First-principles data

[optB86b-vdW] ScBN₂ (space group P-6m2, no. 187): atomic volume = 10.9 A^3/atom
[PBE+D3(BJ)] CuAu-I ordered InGaAs₂ (space group P-4m2, no. 115), +3% uniaxial strain along [110]: atomic volume = 26.3 A^3/atom
[rev-vdW-DF2] Ta₂Si₄C₅Ge (space group P3m1, no. 156): atomic volume = 12.6 A^3/atom
[DFT-PBE] In2TeP (space group Imma): atomic volume = 28.4 A^3/atom